Calculated properties

We ran PBEsol on a neutral Al-on-Ga antisite (Al_Ga) in GaAl3N4 [Pmn2_1] (32-atom cell) and found that its mean outward shift of the defect site's first shell of neighbours is -0.043 Å and its largest shift of a host atom is 0.049 Å.
When SrRu2As2 [I4/mmm] is calculated with PBEsol, the formation energy is -0.66 eV/atom.
We ran PBEsol on an AuCuSn8(100) slab [C222] (12.9 Å film) and found that its density of states within about 0.2 eV of the Fermi level is 0.476 states/eV per atom.
When Ga replacing Al (Ga_Al) (site 3 of 4) in TiTaAl4 [Amm2] (1 in 24) is calculated with PBE, the density of states within about 0.4 eV of the Fermi level is 0.442 states/eV per atom.
When Ge2SiC [P3m1] is calculated with RPBE, the calculated band gap is 0.00 eV.
When CsRb3Cl2Br2 [I4/mmm] is calculated with PET-OMAD-S (machine-learned potential), the volume is 39.3 Å³/atom.
We ran PBEsol on CsSnI2Cl [P4/mmm] and found that its formation energy is -1.22 eV/atom.
When Fe3NiSb3As5 [Pm] is calculated with PET-OMat-S (machine-learned potential), the transverse speed of sound in a polycrystal is 2.696 km/s and the elastic Debye temperature is 343.4 K.
When a 2D slab of SnSSe [Cm] (2 layers) is calculated with vdW-DF (remark: doubtful), the electron affinity is 5.20 eV.
We ran LDA on Sn2SiGeO8 [P1] and found that its formation energy is -1.97 eV/atom.
We ran MACE-MPA-0+D3(BJ) (machine-learned potential) on HfS3 (hafnium trisulfide) [P2_1/m] and found that its volume is 19.7 Å³/atom.
When Co2Pd [P-3m1] (under -1% of biaxial strain in the (0001) plane ({111} on the underlying cubic axes)) is calculated with MS2 (remark: doubtful: the average over energy may be far from the value at the Fermi level itself, and can even change the other way), the density of states within about 0.4 eV of the Fermi level is 0.939 states/eV per atom and the spin polarisation near the Fermi level is -62.46 %.
When the (100) surface of Ta2CN [Imm2] (7.4 Å film) is calculated with PBEsol, the density of states within about 0.2 eV of the Fermi level is 0.572 states/eV per atom.
We ran PBE on a (11-20)-oriented surface of Al2O3 (alumina) [R-3] (7.2 Å film) and found that its ionization energy is 7.24 eV.
We ran PBE on Co3NiSi8 [Fmmm] and found that its density of states within about 0.4 eV of the Fermi level is 0.272 states/eV per atom.
We ran r2SCAN on a Zr3WRu2Si3(010) slab [Amm2] (11.8 Å film) and found that its work function is 3.97 eV.
We ran PBE0@PBE on MgS (magnesium sulfide) [P6_3mc] and found that its calculated band gap is 5.22 eV.
We ran r2SCAN on a neutral Re vacancy (V_Re) (site 1 of 3) in Re7B3 [P6_3mc] (40-atom cell, Re-rich) and found that its formation energy is 1.46 eV.
When a neutral Cd vacancy (V_Cd) in Mg2Cd4ZnHgTe8 [Imm2] (32-atom cell, from the pure elements) is calculated with PET-OMat-S (machine-learned potential), the formation energy is 2.34 eV.
We ran r2SCAN on a Nb3S4(0001) slab [P6_3/m] (8.4 Å film) and found that its density of states within about 0.2 eV of the Fermi level is 0.628 states/eV per atom.
We ran PET-OMAD-S (machine-learned potential) on a neutral Ge vacancy (V_Ge) in LaIr3Ge2 [P6/mmm] (36-atom cell, from the pure elements) and found that its formation energy is 1.95 eV.
We ran PBE on a B2 MgAg(110) slab [Pm-3m] (11.6 Å film) and found that its work function is 4.12 eV.
When a 2D slab of Ga2SeS is calculated with SevenNet-l3i5+D3(BJ) (machine-learned potential), the energy of mixing from GaSe and GaS as such sheets is 1.195 meV/atom.
When Si4N4SO [Cm] is calculated with PBE, the lattice constant a is 5.507 Å, the lattice constant b is 9.525 Å and the lattice constant c is 4.872 Å.
We ran LDA on N replacing C (N_C) in Si3CGe2 [I-4m2] (1 in 5) and found that its density of states within about 0.4 eV of the Fermi level is 0.169 states/eV per atom.
We ran LDA on the neutral Te self-interstitial (Te_i) in Cd2TeS [P-4m2] (32-atom cell, from the pure elements) (remark: doubtful: it includes the strain energy of another functional's geometry) and found that its formation energy is 0.59 eV.
We ran PBE on Ti substituting for Mn in L10 IrMn [P4/mmm] (1 in 16) and found that its lattice constant a is 2.727 Å, its lattice constant c is 3.609 Å, its mean distance from the doped site to its 12 nearest neighbours is 2.703 Å and its change in volume per atom is 1.071 %.
When HfSnO4 [Cmmm] is calculated with LAK, the calculated band gap is 3.31 eV.
When a 2D slab of HfZrS4 [C2/m] (1 layer) is calculated with LDA, the electron affinity is 5.51 eV.
When Ga3AsSbP [Cm] is calculated with vdW-DF-cx (remark: doubtful: it includes the strain energy of another functional's geometry), the energy of mixing from Ga3AsSb2 and Ga3AsP2 in the Cmc21 structure is 22.27 meV/atom.
When a neutral Ca vacancy (3-fold site) in orthorhombic Ca2Si [Pnma] (24-atom cell, Ca-rich) is calculated with MACE-MPA-0 (machine-learned potential), the formation energy is 1.91 eV.
When an In2GaAs3(100) slab [I-4m2] (8.4 Å film) is calculated with LDA, the calculated band gap is 0.75 eV.